Within PET-MAD-S 1.6 (machine-learned potential), B2 nickel titanium (at 7.5 GPa) is found to have an enthalpy difference with respect to the P-6m2 structure of -221.2 meV/atom.

Within PET-OMat-S (machine-learned potential), CoPt (Pm-3m, no. 221) (at 4 GPa) is found to have an enthalpy difference with respect to the P-6m2 structure of 104.4 meV/atom.